Compound	Symmetry	System	Theory	Result
YZrInGa	F-43m, #216	-	rev-vdW-DF2	theoretical band gap 0.00 eV
InAl2NP2	I-4m2	-3% uniaxial strain along [001]	MACE-MPA-0 (machine-learned potential)	energy relative to the unstrained cell 3.385 meV/atom; uniaxial stress, positive in tension -2.018 GPa